According to r²SCAN+SOC, FeSbS (P21/c) (remark: The undoped crystal's own electrons and holes change the coefficient by 10 μV/K or more up to 10¹⁸ per cm³ at 600 K and up to 10²⁰ at 900 K, and the second set's often at heavier doping and lower temperature too. Those values, of which some even have their sign reversed, hang on the gap, and on giving electrons and holes the same relaxation time. r2SCAN usually makes a gap too narrow) has a undoped conductivity over relaxation time (600 K) of 0.0063 ×10¹⁸ per Ω m s and a undoped conductivity over relaxation time (900 K) of 0.15 ×10¹⁸ per Ω m s. According to r²SCAN+SOC, CsLuCdTe3 (Cmcm) has a undoped conductivity over relaxation time (900 K) of 0.00030 ×10¹⁸ per Ω m s. At the HSE06+SOC level, Au4SnP10 (R3m) shows a undoped conductivity over relaxation time (300 K) of 7.3 ×10¹⁸ per Ω m s, a undoped conductivity over relaxation time (600 K) of 8.1 ×10¹⁸ per Ω m s and a undoped conductivity over relaxation time (900 K) of 9.4 ×10¹⁸ per Ω m s. According to r²SCAN+SOC, Ca3As2P (P-62m) (remark: The undoped crystal's own electrons and holes change the coefficient by 10 μV/K or more up to 10¹⁹ per cm³ at 300 K, up to 10²⁰ at 600 K and up to 10²⁰ at 900 K, and the second set's often at heavier doping and lower temperature too. Those values, of which some even have their sign reversed, hang on the gap, and on giving electrons and holes the same relaxation time. r2SCAN usually makes a gap too narrow. HSE06 gives these bands a gap of 0.37 eV) has a undoped conductivity over relaxation time (a, 300 K) of 0.12 ×10¹⁸ per Ω m s, a undoped conductivity over relaxation time (a, 600 K) of 0.74 ×10¹⁸ per Ω m s, a undoped conductivity over relaxation time (a, 900 K) of 1.8 ×10¹⁸ per Ω m s, a undoped conductivity over relaxation time (c, 300 K) of 1.1 ×10¹⁸ per Ω m s, a undoped conductivity over relaxation time (c, 600 K) of 7.3 ×10¹⁸ per Ω m s and a undoped conductivity over relaxation time (c, 900 K) of 18 ×10¹⁸ per Ω m s.